Simulation summary

## a 2-atom Sb cluster on bare monoclinic HfO2(-111), lowest form found, unreacted with the surface
PBEsol results
remark: the same calculation in r2SCAN+rVV10 missed its lab check
E_b = [n E_adatom/slab − E_cluster/slab − (n − 1) E_slab]/n: 1.05 eV
reaction energy for cluster(N) → cluster(N−1) + isolated adatom, all adsorbed: 2.10 eV
per-atom atomization energy of the supported cluster, to free atoms and the bare surface: 2.32 eV

## CF on clean W(110), associative (non-dissociative) adsorption at 0.88 nm⁻²
rev-vdW-DF2 results
minimum C-W distance between adsorbate C and surface W: 2.09 Å

## gaseous Si(NH3), name: amminesilicon
B2GP-PLYP-D3(BJ)//ωB97X-D3(BJ) results
remark: the singlet is spin-contaminated, so the true gap is probably about twice this
singlet energy relative to the triplet (without ZPE): 0.27 eV

## In-Ga-O in the amorphous phase (In:Ga at. ratio 1:1), O atom (neighbours Ga at 1.89 Å (which has 3 O), Ga at 1.93 Å (5 O), Ga at 1.94 Å (4 O); 3.05 Å from the defect) at an O vacancy (charge +1; the missing O was bonded to 3 Ga; nearest metals Ga at 1.8 Å, Ga at 2.5 Å, Ga at 2.7 Å, In at 3.0 Å and Ga at 3.3 Å)
LAK on r²SCAN geometries results
remark: a learned potential made the glass; it may ionize in a larger cell; this form is never the stable one in HSE06
s-orbital spin population in the atom's PAW sphere: 0.008 electrons
p-orbital spin population in the atom's PAW sphere: 0.038 electrons

## reaction InS⁺(g) → In⁺(g) + S(g)
ωB97M-V//ωB97X-D3(BJ) results
remark: not checked against measurements
dissociation energy (T = 0 K): 0.47 eV

## 4H-SiC (space group P63mc), oxygen at an interstitial site complexed with carbon-site boron, 4H polytype, charge +2, spin 1/2, on the quasi-cubic site of C, about Cs symmetry, nucleus: C with 4 Si at 1.85 to 1.90 Å, 2.87 Å from the atom with the most spin, mean of 2 alike
DD-PBE0 on HSE06 geometries results
carbon-13 contact hyperfine coupling: 4.44 MHz
anisotropic ¹³C HFC A_aniso (A∥ = A_iso + 2A_aniso): 4.97 MHz
spin density integrated over the atom's Voronoi cell: 0.042 electrons

## H_i in a-In-Ga-Zn-O (In:Ga:Zn = 5:1:3), 168-atom cell, configuration 5
HSE06 + transition-state theory with r²SCAN prefactors results
remark: a learned potential made the glass; the activation energy is too high, to judge by measurements
log10(D [cm²/s]) (q = +1, T = 100 °C): -22.5
log10(D [cm²/s]) (q = +1, T = 200 °C): -17.7
log10(D [cm²/s]) (q = +1, T = 300 °C): -14.6
log10(D [cm²/s]) (q = +1, T = 400 °C): -12.4

## gaseous BF2(OH2), name: aquadifluoroboron
r²SCAN-D4//ωB97X-D3(BJ) results
remark: not checked against measurements
VIE: 8.18 eV
AIE: 5.90 eV
EA_v: 0.15 eV
adiabatic electron affinity (AEA) with the anion as a loose complex of fragments: 1.26 eV
VDE (fragmented anion, loosely held together): 2.03 eV

## InGaZnO4 in the amorphous state, O atom (bonded to 1 In and 3 Zn; 2.70 Å from the defect) at an O vacancy holding one H (charge -1; as H on metal; the missing O was bonded to 2 Ga and 1 Zn; nearest metals Ga at 1.9 Å, Zn at 2.1 Å, Ga at 2.7 Å, Ga at 3.1 Å and Zn at 3.4 Å)
r2SCAN results
remark: not checked against measurements; a learned potential made the glass; it may ionize in a larger cell; metals trap two of the electrons, and in HSE06 such forms are almost never as stable as charge +1; without the cell's charged background, about 0.2 eV higher per unit of positive charge; with the core hole its sign may differ
initial-state O 1s binding energy relative to the average for oxygen in the defect-free film: 0.19 eV
initial-state O 1s core-level binding energy shift relative to the same atom in the defect-free structure: -0.14 eV

## a-In–Ga–Zn–O with cation ratio In:Ga:Zn = 1:3:2, O atom (neighbours Ga at 1.81 Å (which has 4 O), Zn at 2.01 Å (4 O), In at 2.17 Å (6 O)), quenched, defect-free, sample ID 1, 1 eV broadening applied, energy calibrant: measured ZnO peak
r²SCAN with a full core hole results
remark: such values missed their lab check; a learned potential made the glass
rising-edge energy at 0.25 Mb in the O K-edge absorption spectrum: 531.35 eV
spectral centroid E_c of the oxygen K-edge absorption in the range 528 to 548 eV: 538.78 eV
photon energy of the 1st of 4 absorption maxima at the oxygen K edge: 532.9 eV
energy of the 2nd of 4 peaks in the O K-edge XANES: 536.0 eV
energy of the 3rd of 4 peaks in the O K-edge XAS spectrum: 540.3 eV
E_peak (O K-edge XAS, peak 4 of 4): 543.2 eV

## a-In–Ga–Zn–O with cation ratio In:Ga:Zn = 2:3:1, 13 non-hydroxyl O atoms (those within 4 Å of the defect) at interstitial H (charge +1; as a hydroxyl; nearest metals Ga at 2.4 Å, Zn at 2.8 Å, In at 2.8 Å, In at 3.4 Å and In at 3.5 Å)
r2SCAN results
remark: not checked against measurements; a learned potential made the glass; without the cell's charged background, about 0.2 eV higher per unit of positive charge
average O 1s XPS binding-energy shift (initial-state approximation, referenced to the same atoms without the defect): 0.16 eV

## gas-phase dissociative ionization e⁻ + CH2Ph → C7H6⁺ (SMILES [CH]c1ccccc1) + H + 2 e⁻, parent molecule: benzyl radical
ωB97M-V//ωB97X-D3(BJ) results
remark: not checked against measurements
0 K thermochemical threshold energy: 12.10 eV

## single Li atom on unsupported graphene with one V_C point defect, at the highest point of the minimum-energy path through the sheet
r²SCAN+rVV10 results
perpendicular distance from the mid-plane of the sheet: 0.00 Å
Bader charge of Li: 0.82 e
m_Hirshfeld(Li): 0.02 μ_B
net magnetic moment (spin): 1 μ_B
shortest Li–C distance d_min: 1.67 Å
sheet deformation energy: 1.64 eV

## gallium- and yttrium-codoped wurtzite AlN, with 12.5% and 12.5% of cation sites occupied, respectively, fully relaxed, single Al36Ga6Y6N48 SQS, single domain
PBEsol results
remark: the same calculation in r2SCAN+rVV10 missed its lab check
d33 piezoelectric coefficient: 9.4 pm/V
d31 piezoelectric coefficient: -4.1 pm/V
d15 piezoelectric coefficient: -4.6 pm/V
effective d33,f of a film clamped by its substrate, along c: 6.09 pm/V

## H interstitial in an amorphous Ga-Zn mixed oxide (Ga:Zn = 2:1 by moles of metal), 168-atom cell, configuration 7
HSE06 + transition-state theory with r²SCAN prefactors results
remark: a learned potential made the glass; the activation energy is too high, to judge by measurements
log10(D [cm²/s]) (q = +1, T = 100 °C): -17.1
log10(D [cm²/s]) (q = +1, T = 200 °C): -13.9
log10(D [cm²/s]) (q = +1, T = 300 °C): -11.8
log10(D [cm²/s]) (q = +1, T = 400 °C): -10.3

## zinc-blende GaAs (space group F-43m), F on As's site, in its lowest form at each charge
HSE06 results
change in defect formation energy at -1.5% volumetric strain under hydrostatic deformation, charge state 0: -91 meV
change in defect formation energy at +1.5% volumetric strain under hydrostatic deformation, charge state 0: 80 meV
ΔE_f at -2% biaxial strain in the (001) plane, lowest-energy defect orientation, q = 0: -459 meV
ΔE_f at +2% biaxial strain in the (001) plane, lowest-energy defect orientation, q = 0: -27 meV
formation enthalpy change of the defect in charge state 0 with uniaxial loading along [110] to -1% strain, preferred orientation: -133 meV
formation enthalpy change of the defect in charge state 0 with uniaxial loading along [110] to +1% strain, preferred orientation: -6 meV